Simulation summary

We ran r²SCAN on Ag4OF2 (C2/m) and found that its log-log slope of magnetic moment versus volume is -0.47 and its bulk modulus is 79.4 GPa.

When Ti₂C (Fd-3m) is calculated with r²SCAN, the plasma energy ħω_p is 2.59 eV, the Fermi velocity v_F (rms) is 3.00 ×10⁵ m/s and the interconnect figure of merit ρλ is 25.3 ×10⁻¹⁶ Ω m².